Computed values

Compound	Symmetry	Case	Method	Result
CoRuNi2Si4	Pm	-	TPSS	average DOS within approximately ±0.2 eV of the Fermi level 0.378 states/eV per atom; electron spin polarization in an energy window around EF -33.08 %; largest local magnetic moment (spin contribution) 0.385 μB
trigonal Pb2SiGe3	P3m1	lattice parameters set to Sn2SiGe3 values	LDA	average DOS within approximately ±0.2 eV of the Fermi level 0.111 states/eV per atom